Computed values

Compound, Symmetry, Theory, Alloy formation enthalpy from the P-3m1 parent compounds LiHf2N3 and LiZr2N3 [meV atom⁻¹]
Li2Hf3ZrN6, Cm, RPA@r2SCAN, 7.844